First-principles data

| crystal | symmetry | system | functional | remark | result |
|---|---|---|---|---|---|
| cubic ZnCuAuHf | F-43m, no. 216 | - | DFT (PBEsol) | - | bulk modulus B 152 GPa |
| orthorhombic AlGa$_{2}$P$_{2}$As | Imm2, no. 44 | - | AM05 | - | m$_{h}$* (harmonic average over directions) 0.252 m0 |
| rhombohedral SnHg$_{4}$S$_{4}$Te | R3m, no. 160 | - | DFT (PBEsol) | - | bulk modulus B 70 GPa |
| cubic ZnCuScMg | F-43m, no. 216 | - | PET-MAD-S 1.6 (machine-learned potential) | - | aggregate compressional wave velocity V$_{P}$ 5.048 km s⁻¹; v$_{t}$ (polycrystal) 2.777 km s⁻¹; θ$_{D}$^el 360.3 K |
| rhombohedral Al$_{4}$In$_{3}$Sb$_{7}$ | R3m, no. 160 | - | PET-OMAD-S (machine-learned potential) | - | V/N 31.4 Å³/atom |
| rhombohedral La$_{6}$TeS$_{12}$ | R-3, no. 148 | - | DFT (PBEsol) | - | heat of formation -1.70 eV/atom |
| rhombohedral ordered MgSe$_{0.25}$Te$_{0.75}$ | R3m, no. 160 | biaxially strained by -1.6% in the (0001) plane | DFT (PBEsol) | - | V/N 30.9 Å³/atom |
| LaGeNO2 | Imma | - | optB88-vdW | doubtful: it includes the strain energy of another functional's geometry | heat of formation -2.04 eV/atom |